Compound & System & Method & Remark & Result \\
\hline
CuAu(101) on Si3N4(0001) (β-silicon nitride structure) & - & r2SCAN+rVV10 & this method failed its lab check & ideal work of separation (W$_{sep}$) 1.15 J/m2; interfacial work of adhesion (bounded above by 2γ of the metal) 1.15 J/m2; contact angle (CA) 101 degrees \\
monolayer WSSe (Se side down) on Nb(110) & - & r2SCAN+rVV10 with HSE06 band edges & this method failed a lab check: a barrier's change between two contacts, against spectra & electron injection barrier 0.877 eV; hole injection barrier 1.053 eV \\
Ia-3 Y2O3(110) on Im-3m W(110) & - & r2SCAN+rVV10 & an idealized interface; this method failed its lab check & inverse interfacial capacitance density at fixed ionic positions 0.2 m²/F; EOT adder in the frozen-ion approximation 0.1 Å \\
orthorhombic ScAlN$_{2}$(110) [wurtzite (10-10)]/cubic Ge(110) & - & r2SCAN+rVV10 & - & separation work 1.47 J/m2; minimum distance across the interface d$_{min}$ 1.95 Å; interface dipole potential -1.86 eV \\
Cd(0001) on Si3N4(0001) (β-silicon nitride structure) & - & r2SCAN+rVV10 & this method failed its lab check & ideal work of separation (W$_{sep}$) 0.76 J/m2; interfacial work of adhesion (bounded above by 2γ of the metal) 0.76 J/m2 \\
rhombohedral PrAlO$_{3}$(10$\bar{1}$4)/cubic TmNiSb(110) & - & r2SCAN+rVV10 & - & separation work 1.13 J/m2; minimum distance across the interface d$_{min}$ 1.95 Å; interface dipole potential -0.44 eV \\
orthorhombic BiInO$_{3}$(010)/monoclinic As$_{2}$Se$_{3}$(010) & - & r2SCAN+rVV10 & - & separation work 0.55 J/m2; minimum distance across the interface d$_{min}$ 1.76 Å; interface dipole potential -0.38 eV \\
H as an interstitial at the interface of Au(001) on GaAs(001) & 1.56×10¹⁴ per cm² & HSE & a lone dopant may differ; an idealized interface; the same calculation in r2SCAN failed its lab check on Si and Ge & electron barrier height 0.77 eV; p-type SBH 0.58 eV \\
hexagonal WB$_{2}$(0001)/cubic LaPb$_{3}$(111) & - & r2SCAN+rVV10 & - & separation work 2.64 J/m2; minimum distance across the interface d$_{min}$ 2.78 Å; V$_{CPD}$ 1.20 eV \\
1L GaS on a HfTe$_{2}$ electrode & - & r2SCAN+rVV10 & - & rigid work of separation 0.216 J/m2; interlayer spacing at the contact 3.632 Å; contact work function 4.865 eV; vacuum-level shift ΔE$_{vac}$ upon sheet adsorption -0.060 eV \\
tetragonal RuO$_{2}$(100)/hexagonal MoS$_{2}$(0001) & - & r2SCAN+rVV10 & this method failed a lab check: work of separation & separation work 0.30 J/m2 \\
film of CoAl(110) on Sr-ended SrZrO$_{3}$(101) & - & r2SCAN+rVV10 & - & metal–substrate distance 2.36 Å \\
ZnO(000$\bar{1}$)–NbCrN interface & - & r²SCAN & - & interfacial energy -2.17 J/m2 \\
Si0.71875Ge0.28125/Si on Si(001) & - & HSE06+SOC & - & conduction band discontinuity ΔE$_{c}$ (positive if higher in Si) -0.089 eV; valence band discontinuity ΔE$_{v}$ (positive if higher in Si$_{0.71875}$Ge$_{0.28125}$) 0.297 eV; calculated E$_{g}$(Si$_{0.71875}$Ge$_{0.28125}$) 0.915 eV; calculated E$_{g}$(Si) 1.123 eV \\
monoclinic La$_{2}$SiO$_{5}$(100)/tetragonal Ba$_{2}$OTe(001) & - & r2SCAN+rVV10 & - & separation work 0.89 J/m2; minimum distance across the interface d$_{min}$ 2.89 Å; interface dipole potential -0.82 eV \\
FeGe on ZnO(000-1) & - & r2SCAN with HSE06 band edges & this method failed its lab check & electron injection barrier -0.50 eV; hole injection barrier 3.00 eV \\
film of Cu(001) on AlN(10$\bar{1}$0) & - & r2SCAN+rVV10 with HSE06 band edges & - & electron injection barrier 3.09 eV \\
P-4m2 AlGaAs2(100) [zincblende (110)] on P-4m2 AlInP2(100) [zincblende (110)] & - & r2SCAN+rVV10 with HSE06 band edges & not checked against measurements & valence band discontinuity ΔE$_{v}$ (positive if higher in AlGaAs$_{2}$) 0.45 eV; conduction band discontinuity ΔE$_{c}$ (positive if higher in AlGaAs$_{2}$) 0.01 eV \\
crystalline MoScN$_{2}$–amorphous HfO$_{2}$ interface, interfacial oxygen 2 nm⁻² & - & r2SCAN with HSE06 band edges & a learned potential made the glass; doubtful & hole injection barrier 3.177 eV \\
orthorhombic BaB$_{2}$Se$_{6}$(001) contacted by orthorhombic ZrSi(010) & - & r2SCAN+rVV10 with HSE06 band edges & this method failed a lab check: a barrier's change between two metals on one substrate & electron injection barrier 0.86 eV; hole injection barrier 1.73 eV \\
Ge(110)–Nb$_{3}$Pb interface & - & r²SCAN & - & interfacial energy 0.53 J/m2 \\
P213 PtAl(100) on Pnma BaCO3(101) & - & r2SCAN+rVV10 & this method failed a lab check: work of separation & separation work 0.69 J/m2 \\
Ba$_{0.5}$Pb$_{0.5}$Hf$_{0.25}$Ti$_{0.75}$O$_{3}$–La$_{x}$Bi$_{1-x}$InO$_{3}$ (x = 0.5) heterointerface, pseudomorphic on La$_{0.5}$Bi$_{0.5}$InO$_{3}$(001) & - & a dielectric-dependent hybrid+SOC & this method failed a lab check: barrier for electrons & conduction band discontinuity ΔE$_{c}$ (positive if higher in La$_{0.5}$Bi$_{0.5}$InO$_{3}$) 1.218 eV \\
GaSb–In$_{x}$Ga$_{1-x}$Sb (x = 0.125) heterointerface, pseudomorphic on GaSb(001) & - & HSE06+SOC & - & conduction band discontinuity ΔE$_{c}$ (positive if higher in In$_{0.125}$Ga$_{0.875}$Sb) -0.088 eV; valence band discontinuity ΔE$_{v}$ (positive if higher in GaSb) -0.048 eV; calculated E$_{g}$(GaSb) 0.589 eV; calculated E$_{g}$(In$_{0.125}$Ga$_{0.875}$Sb) 0.453 eV \\